Calculated properties

| compound | space group | system | method | remark | result |
|---|---|---|---|---|---|
| Ag2 cluster adsorbed on clean RuO₂(110) | - | lowest-energy structure found, unreacted with the surface | r2SCAN+rVV10 | this method missed its lab check; the slab's magnetism may be an artefact; a cluster changed between flat and heaped in this method | average adatom–adatom binding energy per atom of the cluster, isolated-adatom reference (positive = attractive) 0.59 eV; ΔE for detaching one adatom to infinite separation on the surface 1.18 eV; excess energy per atom relative to the bulk metal 0.87 eV; mean adsorption energy per atom relative to free atoms (positive = exothermic) 2.30 eV |
| ZnO(10-10) (wurtzite), fluorinated, 11.9 F per square nanometre | - | F atom (bonded to C; one of 6 alike) of intact adsorbed hexafluoroacetylacetone (enol), surface coverage 0.75 nm⁻² | r2SCAN+rVV10 | the surface is metastable, as it has a lower form; at best metastable, as a reacted form is lower; a bond of the surface opens | bond length d(F-C) 1.34 Å; z − z(top heavy atom of the adsorbate-free surface) 2.7 Å |
| initially bare Mo(100), then modified (added Cl: 5.1 per nm²) | - | recoil ejection of Cl from the surface, kick along the outward normal to the Cl atom, which has 2 Cl-Mo bonds to the surface and is outermost, 0.79 nm² cell at 0 K, one trajectory after a recoil of 4.962 eV | r2SCAN molecular dynamics | - | magnetization integrated over the atomic spheres of the Cl at 10.16 fs 0.00 μ_B; magnetization integrated over the atomic spheres of the Cl at 22.25 fs 0.00 μ_B; magnetization integrated over the atomic spheres of the Cl at 36.76 fs 0.00 μ_B; magnetization integrated over the atomic spheres of the Cl at 51.25 fs 0.00 μ_B; magnetization integrated over the atomic spheres of the Cl at 71.91 fs 0.00 μ_B |
| amorphous In-Ga-Zn oxide (In:Ga:Zn = 1:2:1) | - | In atom (bonded to 6 O; 3.55 Å from the defect) at an O vacancy with one H 3.9 Å away (charge -1; as H on metal; the missing O was bonded to 1 In and 2 Ga; the metals nearest to the vacant site are In at 1.4 Å, Ga at 1.7 Å, Zn at 2.2 Å, Ga at 2.8 Å and Zn at 3.6 Å) | HSE06 on r2SCAN geometries | such values missed their lab check, which had only other elements; a learned potential made the glass; metals trap two of the electrons, and in HSE06 such forms are almost never as stable as charge +1 | indium-115 quadrupolar coupling C_Q 254 MHz |
| amorphous gallium zinc oxide with an atomic Ga:Zn ratio of 1:2 | - | Zn atom (bonded to 4 O; 3.94 Å from the defect) at an O vacancy (charge +2; the missing O was bonded to 1 Ga and 3 Zn; nearest metals Zn at 2.1 Å, Ga at 2.3 Å, Zn at 2.5 Å, Zn at 2.7 Å and Zn at 2.9 Å) | LAK on r2SCAN geometries | such values missed their lab check; a learned potential made the glass; includes a lasting rearrangement of the glass | ⁶⁷Zn quadrupole coupling C_Q (eQV_zz/h) 27.5 MHz |
| amorphous Ga-Zn oxide (Ga:Zn = 2:1) | - | Ga atom (bonded to 4 O; 3.54 Å from the defect) at an O vacancy (charge 0; the missing O was bonded to 3 Ga; nearest metals Ga at 1.6 Å, Ga at 1.7 Å, Zn at 3.4 Å, Zn at 3.4 Å and Ga at 3.5 Å) | LAK on r2SCAN geometries | such values missed their lab check; a learned potential made the glass; includes a lasting rearrangement of the glass | NQCC C_Q for Ga-71 22.0 MHz |
| Sn on Ni's site in amorphous Ni55W45 | - | mean over sites | PBEsol on r2SCAN geometries | not checked against measurements; a learned potential made the glass; some hops end in hardly any well; only 1 site gave a value; sites were chosen for an easy hop of the host's atom | hopping barrier to a neighbouring vacant Ni site 1.48 eV |
| monoclinic ZrO2 | P21/c | Cl on O's site, on the O site with 3 Zr neighbours at a mean 2.09 Å, net spin 1 μB at charge 0 and 0 μB at charge -1 | DD-r2SCAN | a lower electronic state was found; such values missed their lab check | E_opt (vertical), electron photoionization to the conduction band from charge -1 1.03 eV |
| SiH₃Cl* → SiH₂Cl* + H* step on Si-terminated NiSi₂(111) at a PF₃ precoverage of 1.7 nm⁻² | - | A = 1.15 nm² | r2SCAN+rVV10//rev-vdW-DF2 | not checked against measurements; an adsorbed state may be short-lived | ΔE_rxn (species adsorbed separately) -1.08 eV |
| Zn at the coincidence interface of Ru(0001) with Ti(0001) | - | one solute atom per 1.01 nm², matched at 16:13 surface cells, rotated by 13.9°, Ti strained by 2.2% and 2.2% | RPBE | the same calculation in r2SCAN missed its lab check; an idealized interface, with no sites tried inside the Ti; the conductor would break within itself first | Rice-Wang change in cleavage work per impurity atom (negative when embrittling), impurity left on the Ti side of the cleaved interface -0.45 eV |
| interstitial Co in amorphous Y₂Si₂O₇ | - | charge state +2, EF at midgap, averaged over the lowest-energy site of each cell | r2SCAN | not checked against measurements; a learned potential made the glass | solution energy with bulk cobalt as the reference state 1.30 eV; solution energy relative to an isolated Co atom -3.33 eV |
| amorphous silicon oxycarbide with 9% C and no H (modelled as Si42C10O64) | - | reaction Si-C + CH3OH → Si-OCH3 + H-C of one molecule with one Si-C bond, at one 1.95 Å bond picked as typical, with the attacked Si bonded to 2 O and 2 C, and the leaving C to 4 Si at angles of 96°, 103° and 127° to the bond, with the molecule beside it, before it reacts | r2SCAN+rVV10 | the glass is a bond-switching model | partial charge of the attacked silicon from Bader analysis 2.98 e; AIM charge on the departing carbon atom -2.61 e; partial charge (Bader) on the molecule's O -1.19 e; QTAIM charge of the transferred H atom 0.62 e |
| amorphous multicomponent oxide with In, Ga and Zn cations in a mole ratio of 2:1:2 | - | O atom (bonded to 1 In, 1 Ga and 1 Zn; 2.68 Å from the defect) at an O vacancy holding two H (charge +2; as one H on metal and a hydroxyl; the missing O was bonded to 1 In, 1 Ga and 1 Zn; nearest metals Ga at 1.7 Å, In at 2.3 Å, Zn at 2.4 Å, In at 3.3 Å and Zn at 3.4 Å) | r2SCAN | such values missed their lab check; a learned potential made the glass | ¹⁷O quadrupolar coupling constant C_Q 5.65 MHz; EFG tensor asymmetry 0.26 |
| Mo(CH₂CHCH₂)₄ + N₂H₄ → Mo(CH₂CHCH₂)₃(NH₂NH) + CH₃CHCH₂ protolysis transition state in the gas phase | - | reaction path with spin multiplicity 1 | ωB97X-D3(BJ) | - | Mo···C separation in the bond undergoing cleavage 2.71 Å; MBO of the breaking Mo–C bond 0.61; H···N separation in the bond undergoing cleavage 1.37 Å; MBO of the breaking H–N bond 0.33; r_Mo–N (forming bond) 2.18 Å; BO_Mayer(Mo–N) of the forming bond 0.67 |
| hydroxylated (101) face of α-cristobalite (SiO₂) bearing 4.9 Q³ silanols per nm² | - | etch step (*O)ZrF3 + HCl(g) → *OH + ZrClF3(g) (HCl breaking the last Zr-O back bond; once the site has reacted with 2 HF; Zr in place of the reacting Si atom; the site also has a dative bond to *OH), in-plane cell area of 1.63 nm² | transition-state theory on rev-vdW-DF2//r2SCAN+rVV10 | r2SCAN+rVV10 missed its lab check on barriers; the products lie above the transition state | decadic logarithm of the barrier-crossing frequency per vacant site in s⁻¹ from the gas at 1 Torr and 25 °C -2.7; decadic logarithm of the barrier-crossing frequency per vacant site in s⁻¹ from the gas at 1 Torr and 250 °C -0.7; decadic logarithm of the barrier-crossing frequency per vacant site in s⁻¹ from the gas at 1 Torr and 600 °C 0.5; log10(k/s⁻¹) for barrier crossing from the adsorbed state at 25 °C 3.2; log10(k/s⁻¹) for barrier crossing from the adsorbed state at 250 °C 7.0; log10(k/s⁻¹) for barrier crossing from the adsorbed state at 600 °C 9.1 |
| CH₃CH₂CH₂CH* → CH₃CH₂CH₂C* + H* on the Al-terminated Ni₂Al₃(10-11) surface | - | - | harmonic transition-state theory on RPBE//rev-vdW-DF2 | - | decadic logarithm of the forward rate coefficient in s⁻¹ at 200 °C -1.8; decadic logarithm of the forward rate coefficient in s⁻¹ at 300 °C 0.8; decadic logarithm of the forward rate coefficient in s⁻¹ at 400 °C 2.6; log10(k_rev/s⁻¹) at 300 °C, per site at unit coverages -2.7 |